First-principles data

FeGe₂C₆P₆ (space group P3̄1m, No. 162) was studied in r2SCAN0, where its calculated energy band gap equals 1.96 eV.

OsO₄ (space group I4̄2m, No. 121) was studied in HSE06+D3, where its calculated energy band gap equals 4.60 eV.